Compound  Symmetry  Case  Functional  Calculated largest gap near EF [eV]  Calculated E_gap (HOMO-LUMO) [eV]  observed
trigonal As2CdSrZn  P3m1  -  r²SCAN0  1.935  1.935  -
Na6SbBi  P-6m2  neutral O interstitial, 24-atom cell  HSE06@PBE  0.589  0.589  -
ilmenite KO3Sb  -  Ag atom occupying a K lattice site (AgK), 1 in 8  HSE06  3.707  3.707  -
monoclinic InN6Sc2Y3  Pm  neutral Sc-on-Y antisite (ScY) (site 3 of 3), 24-atom cell  GLLB-SC  2.162  2.162  -
tausonite (O3SrTi)  -  F atom occupying an O lattice site (FO), 1 in 24  optB88-vdW  1.968  0.000  undoped O3SrTi (Pm-3m): band gap 3.2 eV (bulk)
CuInSn2P4  I-4  -  r2SCAN  0.583  0.583  -
hexagonal CSn  P63mc  -  PBE+D3  0.849  0.849  -
monoclinic ordered Ge1.5Si1.5N4  Pm  neutral Ge vacancy (VGe) (site 2 of 3), 28-atom cell  r2SCAN  1.944  0.645  -
trigonal ordered Sn0.2Si0.8C  P3m1  -  GFN1-xTB (tight binding)  1.964  1.964  -
rhombohedral TeZn  R3m  Cl atom occupying a Te lattice site (ClTe), under +2% of biaxial strain in the (111) plane, 25% Cl  PBE0  1.322  0.000  undoped TeZn (cubic, F-43m): band gap 2.25 eV (300 K)
Ga2O3  P-1  neutral O vacancy (site 1 of 3), 30-atom cell  PBE  2.119  2.119  undoped Ga2O3 (β, C2/m): band gap 4.8 eV (298 K)
rhombohedral Be5O4S  R3m  neutral O vacancy (VO) (site 3 of 4), 40-atom cell  WC  0.705  0.705  -
rhombohedral LuNaS2  R-3m  Bi atom occupying a Lu lattice site (BiLu), 1 in 7  HSE06@PBE  3.387  3.387  -
hexagonal La2O3  -  Ba atom occupying a La lattice site (BaLa), 1 in 12  WC  3.819  0.000  undoped La2O3 (P-3m1): band gap 5.4 eV
trigonal ordered ZnS0.5Se0.5  P3m1  Li atom occupying a Zn lattice site (LiZn) (next to 3 S and 1 Se), 25% Li  PBE+U  2.048  0.000  -
CsICl2  R-3m  neutral Cl interstitial, 32-atom cell  PBEsol  0.625  0.388  -